Calculated properties

PdPtCo2Ge2 (P4mm), Ga substituting for Ge (next to 4 Co, 1 Pd and 4 Pt), 1 in 8 | r2SCAN | substitutional energy: -0.51 eV
cubic HfIrCuAl (F-43m, #216), Zr_{Hf} defect, 1 in every 8 substituted | PET-OMAD-S (machine-learned potential) | substitutional energy: 0.05 eV
trigonal Mg3Pb3P2TeO14 (P321, #150), N_{O} defect (site 3 of 3), 1 in every 28 substituted | PBEsol | substitutional energy: 4.93 eV
tetragonal BiAlO3 (P4mm, #99), Ge_{Bi} defect, 1 in every 8 substituted | rVV10 (remark: doubtful: it includes the strain energy of another functional's geometry) | substitutional energy: 1.46 eV
cubic Rb2KCoH6 (Fm-3m, #225), Ca_{Rb} defect, 1 in every 8 substituted | r2SCAN | substitutional energy: 0.62 eV
trigonal IrAg2CuAl4 (P3m1, #156), Ni_{Ir} defect, 1 in every 4 substituted | HSE06 | substitutional energy: 0.91 eV
monoclinic Ga2AlPAs2 (C2, #5), Si_{Al} defect, 1 in every 6 substituted | r2SCAN (remark: doubtful) | substitutional energy: 2.05 eV
orthorhombic MoRu4Ni3 (Pmm2, #25), Co_{Ru} defect (next to 4 Mo, 4 Ni and 4 Ru), 1 in every 16 substituted | HSE06 (remark: doubtful: it includes the strain energy of another functional's geometry) | substitutional energy: 1.05 eV
MgPt5Ga (P4/mmm), Al substituting for Ga, 1 in 4 | r2SCAN | substitutional energy: -0.72 eV
trigonal indium antimonide (P3m1, #156), Pd_{In} defect, 1 in every 18 substituted | SOGGA (remark: doubtful) | substitutional energy: 0.68 eV
trigonal CV2 (P-3m1, #164), F_{C} defect, 1 in every 9 substituted | HSE06 | substitutional energy: 0.71 eV
tetragonal Ti3Ge (I4/mmm, #139), Bi_{Ge} defect, 1 in every 9 substituted | r2SCAN | substitutional energy: 1.45 eV
rhombohedral Pd2Te3 (R-3c, #167), Br_{Te} defect, 1 in every 18 substituted | optB88-vdW (remark: doubtful: it includes the strain energy of another functional's geometry) | substitutional energy: -0.38 eV
tetragonal ScTiNi4Al2 (P4/mmm, #123), W_{Ti} defect, 1 in every 4 substituted | r²SCAN+SOC | substitutional energy: 1.64 eV
chalcopyrite-type zinc silicon phosphide, Ge_{Si} defect, 1 in every 8 substituted | r2SCAN | substitutional energy: 0.48 eV
tetragonal Hf3Ge2 (P4/mbm, #127), Ti_{Ge} defect, 1 in every 12 substituted | SevenNet-0 (machine-learned potential) | substitutional energy: 2.25 eV
rhombohedral TiTa5C3 (R3, #146), Mo_{Ta} defect (site 2 of 3), 1 in every 20 substituted | PET-OMAD-S (machine-learned potential) | substitutional energy: 0.65 eV
rhombohedral RbZn2BO3Br2 (R32, #155), S_{Br} defect, 1 in every 8 substituted | HSE06 (remark: doubtful: it includes the strain energy of another functional's geometry) | substitutional energy: 2.75 eV
stannite Cu2HgSiTe4, Sn_{Cu} defect, 1 in every 8 substituted | LDA (remark: doubtful: it includes the strain energy of another functional's geometry) | substitutional energy: 1.79 eV
rhombohedral Sc2PBi (R-3m, #166), La_{Sc} defect, 1 in every 14 substituted | r2SCAN | substitutional energy: 0.03 eV
Pb2CdS3 (P-3m1), Br substituting for S (next to 3 Cd and 3 Pb), 1 in 27 | PBEsol | substitutional energy: 0.11 eV
tetragonal Hf3Te2 (I4/mmm, #139), Mg_{Hf} defect (13-fold site), 1 in every 15 substituted | r2SCAN (remark: doubtful: it includes the strain energy of another functional's geometry) | substitutional energy: 0.85 eV
A15 W3Si, Zn_{Si} defect, 1 in every 8 substituted | PBEsol | substitutional energy: 0.73 eV
trigonal ordered Na0.5Li0.5BeP (P-3m1, #164), Ga_{Be} defect, 1 in every 8 substituted | MACE-MPA-0 (machine-learned potential) | substitutional energy: 0.64 eV